Calculated properties

HSE06 ΔSCF on r2SCAN+rVV10 geometries predicts that a Hf atom (in a molecule with no bond to the surface; bonded to 12 C) of intact adsorbed HfCp2Me2 on a-SiO2 with OH coverage of 4.1 nm⁻² (surface coverage 0.69 nm⁻²) (remark: not checked against measurements; one small patch, and a learned potential made the glass; the surface is metastable, as it has a lower form; less sure for a transition metal in a compound) has a core-level Hf 4f7/2 binding-energy shift (relative to Hf bonded to 12 C in gaseous HfCp2Me2) of -0.18 eV.

PBEsol ΔSCF on r2SCAN+rVV10 geometries predicts that a surface Hf atom (bonded to 4 O, and to N of the adsorbate; 0.8 Å below the adsorbate-free surface's top heavy atom) beside intact adsorbed pyridine on clean (001)-oriented monoclinic HfO2 surface (surface coverage 0.95 nm⁻²) (remark: its lab check passed, but had no case like this; the surface is metastable, as it has a lower form; a bond of the surface opens; less sure for a transition metal in a compound) has a Hf 4f7/2 chemical shift referenced to the substrate's own Hf 4f7/2 line of 0.10 eV.

PBEsol ΔSCF on r2SCAN+rVV10 geometries gives a Hf atom (in C9H24HfN3; bonded to 3 N, and to Si of the surface) of the adsorbed product of the step Si-H* + Hf(NEtMe)4 → Si-Hf(NEtMe)3* + HNEtMe on H-covered Si(100)-p(2×1) with all dimers doubly occupied (one H per dimer Si) (surface coverage 0.85 nm⁻²) (remark: not checked against measurements; the product may have lower forms; less sure for a transition metal in a compound) a ΔEB(Hf 4f7/2) relative to Hf with 4 N nearest neighbors in gas-phase Hf(NEtMe)4 of -0.08 eV.

r2SCAN ΔSCF on r2SCAN+rVV10 geometries gives a Hf atom (in C2H10HfN3; bonded to 3 N, and to 3 N of the surface) of the adsorbed product of the step N-Hf(NH2)(NMe2)2* + NH3 → N-Hf(NH2)2(NMe2)* + HNMe2 (earlier: Hf(NMe2)4 binds at N-H and loses NMe2 as HNMe2, then NH3 replaces the grafted group's NMe2 with NH2, releasing HNMe2) on β-Si3N4(0001) surface with 6.0 NH2 and 6.0 NH groups per nm² (surface coverage 0.67 nm⁻²) (remark: not checked against measurements; the product may have lower forms; less sure for a transition metal in a compound) a change in hafnium 4f7/2 binding energy from Hf bound to 4 N in tetrakis(dimethylamino)hafnium gas of -0.99 eV, an initial-state part of the Hf 4f7/2 shift (relative to Hf bonded to 4 N in gaseous Hf(NMe2)4) of -0.29 eV and a final-state (screening) part of the Hf 4f7/2 shift (relative to Hf bonded to 4 N in gaseous Hf(NMe2)4) of -0.70 eV.